Computed values

Crystal; Space group; Functional; Remark; Maximum zone-center phonon frequency (no LO-TO splitting) [1/cm]
CsCrVCl6; P312; PBEsol; without LO-TO splitting; 305